TaNbRu₂Cu₄ (space group Pmm2) | MACE-MPA-0 (machine-learned potential) (remark: without LO-TO splitting) | ω_max(Γ) 223 cm^-1
CsSnSb (space group P6₃mc) | MACE-MPA-0 (machine-learned potential) (remark: without LO-TO splitting) | ω_max(Γ) 140 cm^-1
BaSb₇O₉ (space group P4/mmm) | PET-OMAD-S (machine-learned potential) (remark: without LO-TO splitting) | ω_max(Γ) 654 cm^-1
Sr₂Mo₂NO₅ (space group P4/mmm) | MACE-MPA-0 (machine-learned potential) (remark: without LO-TO splitting) | ω_max(Γ) 506 cm^-1